scandium-doped ZrO₂ in the polar Pca2_1 phase, Sc on 6.25% of cation sites with compensating V_O on 1.56% of O sites, (001) film, +3% biaxial strain, Zr₃₀Sc₂O₆₃ SQS cell, single domain, axis 1 = long axis, axis 3 ∥ P (fluorite reference)
functional: LDA
remark: not checked against measurements
elastic constant C44: 74 GPa
elastic constant C55: 63 GPa
elastic constant C66: 89 GPa

scandium-doped Hf₀.₇₅Zr₀.₂₅O₂ in the polar Pca2_1 phase, Sc on 6.25% of cation sites with compensating V_O on 1.56% of O sites, σ = 0, Hf₂₃Zr₇Sc₂O₆₃ SQS (one configuration), monodomain, direction 1 = longest axis, direction 3 = +P defined from the fluorite structure
functional: r2SCAN
remark: not checked against measurements
elastic constant C44: 87 GPa
elastic constant C55: 84 GPa
elastic constant C66: 121 GPa